Calculated properties

When tetragonal Li3NbO4 (I4/mmm) (+1.5% (110) biaxial strain, out-of-plane dimension fixed) is calculated with TM, the total energy per atom referenced to zero strain is 2.955 meV per atom and the mean in-plane stress σ_∥ (positive = tensile) is 4.287 GPa.

When orthorhombic GaAlB2N4 (Amm2) ((001) in-plane biaxial strain of +1.6%) is calculated with PET-OMAD-S (machine-learned potential), the total energy per atom referenced to zero strain is 5.865 meV per atom and the mean in-plane stress σ_∥ (positive = tensile) is 6.981 GPa.

When orthorhombic YAlO3 (Imma) (uniaxial [100] strain of -1%) is calculated with DFT (r2SCAN), the total energy per atom referenced to zero strain is 1.159 meV per atom and the uniaxial stress σ (positive in tension) is -3.691 GPa.

We ran PET-MAD-S 1.6 (machine-learned potential) on NbIr3 (Pm-3m) (+2% uniaxial strain along [110]) and found that its total energy per atom referenced to zero strain is 8.720 meV per atom and its uniaxial stress σ (positive in tension) is 8.981 GPa.

When orthorhombic CdHg3STe3 (Amm2) ((001) in-plane biaxial strain of +0.8%) is calculated with DFT (r2SCAN), the total energy per atom referenced to zero strain is 0.488 meV per atom and the mean in-plane stress σ_∥ (positive = tensile) is 0.281 GPa.

We ran PET-MAD-S 1.6+D3(BJ) (machine-learned potential) on orthorhombic In6PSb5 (C222) (under +2.25% shear between [100] and [010]) and found that its total energy per atom referenced to zero strain is 1.442 meV per atom and its shear component of the stress tensor is 0.639 GPa.

When LiAuH2 (R-3m) (-1% uniaxial strain along [11-20]) is calculated with MACE-MPA-0 (machine-learned potential), the total energy per atom referenced to zero strain is 0.104 meV per atom and the uniaxial stress σ (positive in tension) is -0.296 GPa.

When monoclinic InAl3P2Sb2 (Cm) (under +1.5% shear between [010] and [001]) is calculated with DFT (PBEsol), the total energy per atom referenced to zero strain is 0.568 meV per atom and the shear component of the stress tensor is 0.473 GPa.

We ran DFT (r2SCAN) on t-HfO2 ((001) in-plane biaxial strain of -1.2%) and found that its total energy per atom referenced to zero strain is 6.693 meV per atom and its mean in-plane stress σ_∥ (positive = tensile) is -7.904 GPa.

When tetragonal Ge5Si (I-4m2) ((001) in-plane biaxial strain of +1.6%) is calculated with rSCAN, the total energy per atom referenced to zero strain is 5.094 meV per atom and the mean in-plane stress σ_∥ (positive = tensile) is 2.242 GPa.

When Mg2STe (R3m) (+3% shear strain between [1-100] and [0001]) is calculated with DFT (PBEsol), the total energy per atom referenced to zero strain is 0.819 meV per atom and the shear component of the stress tensor is 0.320 GPa.

We ran PET-MAD-S 1.6 (machine-learned potential) on Li4OBr2 (I4/mmm) (+2.25% uniaxial strain along [110]) and found that its total energy per atom referenced to zero strain is 1.593 meV per atom and its uniaxial stress σ (positive in tension) is 1.471 GPa.

When tetragonal MgGeP2 (I-42d) (+2% (100) biaxial strain, out-of-plane dimension fixed) is calculated with SevenNet-0 (machine-learned potential), the total energy per atom referenced to zero strain is 6.990 meV per atom and the mean in-plane stress σ_∥ (positive = tensile) is 2.369 GPa.

When NbV3Ni8 (Immm) (+1% biaxial strain in the (001) plane) is calculated with CHGNet 0.3.0 (machine-learned potential), the total energy per atom referenced to zero strain is 2.371 meV per atom and the mean in-plane stress σ_∥ (positive = tensile) is 2.937 GPa.

When tetragonal Ta2Co (I4/mcm) (-3% (001) biaxial strain, out-of-plane dimension fixed) is calculated with PET-OMAD-S (machine-learned potential), the total energy per atom referenced to zero strain is 44.94 meV per atom and the mean in-plane stress σ_∥ (positive = tensile) is -17.38 GPa.

We ran DFT (r2SCAN) on spinel CdIn2O4 (uniaxial [001] strain of -1%) and found that its total energy per atom referenced to zero strain is 0.368 meV per atom and its uniaxial stress σ (positive in tension) is -0.834 GPa.

When monoclinic HgTl2PbCl4 (C2/m) (-3% (100) biaxial strain, out-of-plane dimension fixed) is calculated with DFT (r2SCAN), the total energy per atom referenced to zero strain is 9.406 meV per atom and the mean in-plane stress σ_∥ (positive = tensile) is -1.764 GPa.

When HRhS2 (Pmn21) (-1% biaxial strain in the (010) plane) is calculated with rVV10, the total energy per atom referenced to zero strain is 1.673 meV per atom and the mean in-plane stress σ_∥ (positive = tensile) is -1.661 GPa.

When LaTe2 (C2/m) (+0.75% uniaxial strain along [100]) is calculated with DFT (PBEsol), the total energy per atom referenced to zero strain is 0.065 meV per atom and the uniaxial stress σ (positive in tension) is 0.080 GPa.

When monoclinic Ge5SSeTe3 (Cm) ((001) in-plane biaxial strain of +1%) is calculated with PET-OMAD-S (machine-learned potential), the total energy per atom referenced to zero strain is 0.834 meV per atom and the mean in-plane stress σ_∥ (positive = tensile) is 0.557 GPa.

When tetragonal NaAgAl2S4 (I-4) ((001) in-plane biaxial strain of -1%) is calculated with r²SCAN+D3(BJ), the total energy per atom referenced to zero strain is 0.561 meV per atom and the mean in-plane stress σ_∥ (positive = tensile) is -0.419 GPa.

When rhombohedral Ca2AsPS6 (R3) ((0001) in-plane biaxial strain of -0.5%) is calculated with DFT (LDA), the total energy per atom referenced to zero strain is 0.345 meV per atom and the mean in-plane stress σ_∥ (positive = tensile) is -0.501 GPa.

When Ba2CuAgCd2S5 (Cm) (+2.25% biaxial strain in the (001) plane) is calculated with DFT (r2SCAN), the total energy per atom referenced to zero strain is 6.794 meV per atom and the mean in-plane stress σ_∥ (positive = tensile) is 1.988 GPa.

When SrVF6 (R-3m) (-1% biaxial strain in the (11-20) plane) is calculated with SevenNet-l3i5+D3(BJ) (machine-learned potential), the total energy per atom referenced to zero strain is 0.675 meV per atom and the mean in-plane stress σ_∥ (positive = tensile) is -0.844 GPa.

When orthorhombic La2Y2O4TeSe (Amm2) ((001) in-plane biaxial strain of -2%) is calculated with MACE-MPA-0+D3(BJ) (machine-learned potential), the total energy per atom referenced to zero strain is 9.994 meV per atom and the mean in-plane stress σ_∥ (positive = tensile) is -4.260 GPa.

When trigonal K3Ta2BiO9 (P-3m1) ((0001) in-plane biaxial strain of +2.25%) is calculated with WC, the total energy per atom referenced to zero strain is 12.15 meV per atom and the mean in-plane stress σ_∥ (positive = tensile) is 6.351 GPa.

When monoclinic Ge4Si3C (Pm) ((100) in-plane biaxial strain of -1.2%) is calculated with HSE12, the total energy per atom referenced to zero strain is 3.897 meV per atom and the mean in-plane stress σ_∥ (positive = tensile) is -2.854 GPa.

We ran DFT (r2SCAN) on CsRb2ReO4 (I-4) (+0.8% biaxial strain in the (001) plane) and found that its total energy per atom referenced to zero strain is 0.462 meV per atom and its mean in-plane stress σ_∥ (positive = tensile) is 0.420 GPa.

When monoclinic ScO2 (C2/m) (uniaxial [100] strain of +3%) is calculated with PET-OMat-S+D3(BJ) (machine-learned potential), the total energy per atom referenced to zero strain is 6.823 meV per atom and the uniaxial stress σ (positive in tension) is 7.042 GPa.

When orthorhombic Mg2ZnO3 (Immm) (under +3.6% shear between [010] and [100]) is calculated with rigid-ion Morse (force field), the total energy per atom referenced to zero strain is 4.203 meV per atom and the shear component of the stress tensor is 3.995 GPa.

We ran MS1 on tetragonal MgZn2O3 (I-4m2) ((001) in-plane biaxial strain of -2%) and found that its total energy per atom referenced to zero strain is 3.329 meV per atom and its mean in-plane stress σ_∥ (positive = tensile) is -2.058 GPa.

When Au ((111) in-plane biaxial strain of +1.5%) is calculated with r²SCAN+rVV10 (remark: doubtful), the total energy per atom referenced to zero strain is 1.346 meV per atom.